Computed values

## reduced-density amorphous InGaZnO4 (ρ = 4.75 g cm⁻³), O atom (bonded to 2 Ga and 1 Zn; 2.88 Å from the defect) at interstitial H (charge -1; as a hydroxyl; nearest metals Zn at 2.5 Å, In at 2.9 Å, Ga at 3.3 Å, Ga at 3.4 Å and Zn at 3.6 Å)
r²SCAN results
remark: not checked against measurements; a learned potential made the glass; it may ionize in a larger cell; metals trap two of the electrons, and in HSE06 such forms are almost never as stable as charge +1; without the cell's charged background, about 0.2 eV higher per unit of positive charge; with the core hole its sign may differ
initial-state contribution to the O 1s binding energy shift from the average over O atoms in the defect-free film: 0.19 eV
initial-state O 1s core-level shift (CLS) from the same atom's binding energy in the pristine structure: -0.02 eV